[PET-OMat-S (machine-learned potential)] Ag2CdI4 [I-42m] (remark: without LO-TO splitting): highest-frequency Γ mode without LO–TO splitting = 132 cm^-1
[r2SCAN] MnZn3Zr2 [R-3m]: density of states within about 0.4 eV of the Fermi energy = 0.647 states/eV per atom, maximum local spin moment = 3.389 μ_B
[r2SCAN] MoTa7 [Cmmm], -2.4% biaxial strain in the (010) plane: maximum distance from Mo to its first-shell neighbors = 2.773 Å, strain along the (010) plane normal = 2.788 %
[rVV10] BBrClI [P21/m]: atomic volume = 31.2 Å3/atom
[PBEsol] Sc2AsBi [P63/mmc], at 1.5 GPa: atomic volume = 22.5 Å3/atom
[LDA] CGe4Si5 [I-4m2], at 12 GPa: softest optical mode frequency at q = 0 (negative if unstable) = 61.17 cm^-1
[HSE06] Cl5Fr2Li3 [C2/m]: calculated minimum direct energy gap = 6.053 eV
[HSE06] LaCuGa [Imm2], on the lattice of LaPdGa: calculated E_gap = 0.00 eV
[HSE06] LaPdSb [F-43m]: calculated E_gap = 0.60 eV
[HSE06] MoTlOCl4 [C2], -1.5% biaxial strain in the (100) plane: calculated E_gap = 1.61 eV
[r2SCAN] As4BeCdSi2 [I-4]: softest optical mode frequency at q = 0 (negative if unstable) = 78.52 cm^-1, lattice thermal conductivity at room temperature, averaged over x, y and z = 16.63 W/m·K, phonon thermal conductivity κph in the plane normal to c at room temperature = 17.30 W/m·K, c-axis phonon thermal conductivity κph at room temperature = 15.29 W/m·K, isotopically pure lattice thermal conductivity κ_pure at room temperature, averaged over x, y and z = 17.08 W/m·K
[PBEsol] NbW [P42/mmc], on the lattice of WMo: phonon contribution to the basal-plane electrical resistivity at room temperature = 41.01 micro-ohm cm, phonon resistivity ρph parallel to c at room temperature = 49.54 micro-ohm cm, λe-ph = 0.580, conduction-electron mean free path at room temperature = 3.040 nm
[PBEsol] AgGaTi [P4/nmm]: room-temperature resistivity = 47.1 micro-ohm cm
[RS-DDH] Al2Ga2P3Sb [R3m]: calculated E_gap = 0.75 eV
[PBEsol+U] Al2Se4Zn [P-42m] (remark: without LO-TO splitting): highest-frequency Γ mode without LO–TO splitting = 403 cm^-1
[PBEsol] OSc4 [Pm-3m]: atomic volume = 18.1 Å3/atom